First-principles data

| Formula | Case | Method | Remark | Result |
|---|---|---|---|---|
| SiO2(101) (α-cristobalite, single SiOH: 4.9 nm⁻²) | C atom (in C8H21HfN2S; bonded to 3 H and C; one of 4 alike) of the adsorbed product of the step O-Hf(NEt2)3* + H2S → O-Hf(NEt2)2(SH)* + HNEt2 (earlier: Hf(NEt2)4 binds at O-H and loses NEt2 as HNEt2), coverage 0.61 per nm² | PBEsol ΔSCF on r2SCAN+rVV10 geometries | not checked against measurements; the product may have lower forms | core-level C 1s binding-energy shift (relative to C bonded to 3 H and C in gaseous Hf(NEt2)4) -0.12 eV |
| bare Pt(111) | C atom (bonded to 3 H and N; one of 2 alike) of intact adsorbed SiMe3(NMe2), coverage 0.94 per nm² | r2SCAN ΔSCF on r2SCAN+rVV10 geometries | not checked against measurements | core-level C 1s binding-energy shift (relative to C bonded to 3 H and N in gaseous SiMe3(NMe2), after adding the adsorbate-free surface's work function) -0.41 eV; C 1s BE shift (initial-state only, adsorbate-free surface WF added, vs. C bound to 3 H and N in TMSDMA gas) 1.99 eV; C 1s final-state shift relative to C bonded to 3 H and N in gas-phase DMATMS (vacuum-referenced by adding the adsorbate-free surface's work function) -2.40 eV |
| AlN(0001), with three F for every four top Al atoms | C atom (bonded to H and 2 C; C-C 1.41 Å; one of 4 alike) of intact adsorbed aniline, coverage 1.00 per nm² | HSE06 ΔSCF on r2SCAN+rVV10 geometries | not checked against measurements; the slab has an unscreened polarization field; a bond of the surface opens | carbon 1s core-level binding-energy shift relative to C bonded to H and 2 C in gaseous aniline, a mean over 4 such atoms 1.29 eV |
| hydroxylated cubic bixbyite In2O3(111) (3.4 bridging OH/nm²) | C atom (in C2F3O2; bonded to 2 O and C) of the adsorbed product of the step OH* + CF3COOH → O2CCF3* + H2O, coverage 0.56 per nm² | PBEsol ΔSCF on r2SCAN+rVV10 geometries | not checked against measurements; the product may have lower forms; less sure, as electrons probably drifted into a level that the hole pulls down | C 1s core-electron binding energy shift (ΔCEBE) relative to C bound to 2 O and C in an isolated CF3COOH molecule -3.07 eV |
| hydroxyl-covered monoclinic HfO2(-111) with OH densities of 2.3 nm⁻² (terminal) and 2.3 nm⁻² (bridging) | C atom (in C6H18N3Sn; bonded to 3 H and N; one of 6 alike) of the adsorbed product of the step O-H* + Sn(NMe2)4 → O-Sn(NMe2)3* + HNMe2, coverage 0.76 per nm² | HSE06 ΔSCF on r2SCAN+rVV10 geometries | not checked against measurements; the product may have lower forms | C 1s binding energy shift with respect to C bound to 3 H and one N in gas-phase TDMASn -0.55 eV |
| Si3N4 (amorphous, 4.3 NH2 + 4.3 NH per nm²) | C atom (bonded to 3 H and N; C-N 1.46 Å) of intact adsorbed Zr(NMe2)4, coverage 0.86 per nm² | r2SCAN ΔSCF on r2SCAN+rVV10 geometries | not checked against measurements; one small patch, and a learned potential made the glass; the surface is metastable, as it has a lower form; partly dissociated, with a bond stretched by over 18%; a bond of the surface opens | C 1s CLS relative to gas-phase Zr(NMe2)4 reference (C bonded to 3 H and N, mean over 8 atoms) -1.79 eV; initial-state part of the C 1s shift (relative to C bonded to 3 H and N in gaseous Zr(NMe2)4, a mean over 8 such atoms) -0.64 eV; final-state effect on the C 1s BE shift relative to C bonded to 3 H and N in gaseous Zr(NMe2)4, an average over 8 such atoms -1.15 eV |
| 4H-carborundum | vanadium-for-Si substitution, 4H polytype, charge +1, on the Si site with 4 C at 1.89 to 1.90 Å, atom: C with 1 V at 1.91 Å and 3 Si at 1.91 Å, 1.9 Å from the defect | r2SCAN ΔSCF | such values missed their lab check | carbon 1s core-electron binding energy minus its value at the same site in the defect-free lattice 0.47 eV; C 1s XPS chemical shift vs. the mean of all carbon sites in the defect-free crystal 0.45 eV; initial-state contribution to the C 1s core-level shift relative to the same site in the perfect crystal 0.78 eV; core-hole screening component of the carbon 1s XPS chemical shift vs. the same crystallographic site in the defect-free crystal -0.31 eV |
| zinc-blende indium monophosphide | C_P-Sn_In complex, charge 0, atom: C with 1 Sn at 2.18 Å and 3 In at 2.27 Å, part of the defect | PBEsol ΔSCF on r2SCAN geometries | such values missed their lab check; one k-point can split like atoms by about 0.3 eV | C 1s BE shift referenced to the carbon-on-phosphorus defect with charge -1 0.60 eV |
| Ru(0001) (clean surface) | C atom (bonded to 3 H and Si; one of 3 alike) of intact adsorbed SiMe3(NEt2), coverage 0.99 per nm² | r2SCAN ΔSCF on r2SCAN+rVV10 geometries | not checked against measurements; the hole is probably overscreened in this small cell; a charge-transfer final state, so the main line may lie higher | core-level C 1s binding-energy shift (relative to C bonded to 3 H and Si in gaseous SiMe3(NEt2), after adding the adsorbate-free surface's work function) 0.58 eV |
| Cu(111) (clean surface) | C atom (bonded to N and 3 C) of intact adsorbed tBuNHNH2, coverage 1.14 per nm² | PBEsol ΔSCF on r2SCAN+rVV10 geometries | not checked against measurements; the hole is probably overscreened in this small cell | core-level C 1s binding-energy shift (relative to C bonded to N and 3 C in gaseous tBuNHNH2, after adding the adsorbate-free surface's work function) 0.47 eV |
| chlorine-passivated Si0.5Ge0.5(100)-2×1 surface (one Cl on each dimer atom) | C atom (in CH3In; bonded to 3 H and In) of reacted InMe3 (split into CH3ClIn (with Cl from the slab, on Si) and C2H6 (with no bond to the surface)), coverage 0.82 per nm² | HSE06 ΔSCF on r2SCAN+rVV10 geometries | not checked against measurements; one random arrangement of the alloy; other products may be lower | C 1s core-level shift relative to C bonded to 3 H and In in gas-phase InMe3 -0.55 eV |
| ZrO2(-111) (monoclinic, clean surface) | C atom (bonded to H, 2 C and Ru; one of 7 alike) of intact adsorbed Ru(EtCp)2, coverage 0.75 per nm² | r2SCAN ΔSCF on r2SCAN+rVV10 geometries | not checked against measurements | core-level C 1s binding-energy shift (relative to C bonded to H, 2 C and Ru in gaseous Ru(EtCp)2, a mean over 7 such atoms) 0.18 eV; initial-state part of the C 1s shift (relative to C bonded to H, 2 C and Ru in gaseous Ru(EtCp)2, a mean over 7 such atoms) 0.99 eV; final-state (screening) part of the C 1s shift (relative to C bonded to H, 2 C and Ru in gaseous Ru(EtCp)2, a mean over 7 such atoms) -0.81 eV |